First-principles data

monoclinic indium gallium zinc oxide (space group P2/m, No. 10), (Hf_In + V_Zn) complex, Ga/Zn row ordering, q = 0, S = 1/2, In site (6 × O, mean distance 2.19 Å), ~C1 symmetry; hybrid DFT (HSE06) (remark: this charge is never the stable one); spin population summed over all Ga atoms: -0.01 electrons; spin population summed over all Hf atoms: 0.00 electrons; spin population summed over all In atoms: 0.00 electrons; spin population summed over all O atoms: 1.01 electrons; spin population summed over all Zn atoms: 0.01 electrons